DD-r2SCAN predicts that Zr on Hf's site in HfO2 (space group Pca21) (in its lowest form at each charge) (remark: not checked against measurements) has a lowest principal elastic dipole moment at charge 0 (positive sign: defect expands the lattice) of 0.7 eV, a middle principal value of the elastic dipole tensor P_ij at q = 0 (positive = expands the crystal) of 0.9 eV and a maximum eigenvalue of the elastic dipole tensor P_ij for q = 0 (positive = expansive) of 1.2 eV. HSE06 predicts that an Y atom occupying an Al lattice site in aluminum nitride (AlN) (most favourable atomic arrangement for each defect charge) (remark: not checked against measurements) has a lowest principal elastic dipole moment at charge 0 (positive sign: defect expands the lattice) of 13.2 eV, a middle principal value of the elastic dipole tensor P_ij at q = 0 (positive = expands the crystal) of 18.5 eV and a maximum eigenvalue of the elastic dipole tensor P_ij for q = 0 (positive = expansive) of 18.5 eV. PBEsol predicts that a Pd interstitial defect in 4H-SiC (space group P6₃mc, #186) (at the lowest point of the migration energy curve) (remark: a rival form or path lies close; not checked against measurements) has a lowest principal elastic dipole moment at charge 0 (positive sign: defect expands the lattice) of 17.9 eV, a middle principal value of the elastic dipole tensor P_ij at q = 0 (positive = expands the crystal) of 26.5 eV and a maximum eigenvalue of the elastic dipole tensor P_ij for q = 0 (positive = expansive) of 36.8 eV. r2SCAN predicts that a pair made of a substitutional Al atom and a substitutional Sn atom in Si (most favourable atomic arrangement for each defect charge) (remark: the pair may not be bound) has a lowest diagonal component of the elastic dipole tensor in its principal axes, for charge state -1 and a Fermi level at the valence band edge (positive if it swells the crystal) of 9.6 eV, an elastic dipole tensor, middle principal component, q = -1, E_F at VBM, positive if the defect expands the lattice of 10.2 eV and a largest principal value of the elastic dipole tensor in charge state -1 with the Fermi level at the VBM (positive for lattice expansion) of 10.2 eV.